the aqueous cleavage of the Si-Sn bond of SiH2(OH)-SnH3 (a cluster model of SiGeSn) by HF2⁻, 3 further explicit waters, etchant at 1 mol/L, associative path | DLPNO-CCSD(T)/CBS//B3LYP-D4 plus ωB97M-V/SMD solvation (remark: this method missed its lab check) | G_rel of the fifth TS (2 H transfers) at 25 °C, referenced to the free reactants 14.1 kJ/mol | Gibbs free energy of the product complex relative to the separated reactants at 25 °C -88.1 kJ/mol
the aqueous cleavage of the Si-Ge bond of SiF3-Ge(SiH3)3 (a cluster model of SiGe) by F⁻, 3 further explicit waters, etchant at 1 mol/L, associative path | ωB97M-V/C-PCM//B3LYP-D4 (remark: this method missed its lab check) | Gibbs free energy of TS5 (H transfer) relative to the separated reactants at 25 °C -21.1 kJ/mol | Gibbs free energy of the product complex relative to the separated reactants at 25 °C -110.0 kJ/mol
Si-O bond breaking by OH⁻(aq) in SiO₂ modeled as a SiF₃-OSiH₃ cluster, associative pathway, 6 additional explicit waters, etchant concentration 1 mol/L | ωB97M-V/SMD//B3LYP-D4 (remark: this method missed its lab check) | Gibbs free energy of the fifth transition state (Si–O bond cleavage) relative to the separated reactants at 25 °C -38.7 kJ/mol | Gibbs free energy of the product complex relative to the separated reactants at 25 °C -67.8 kJ/mol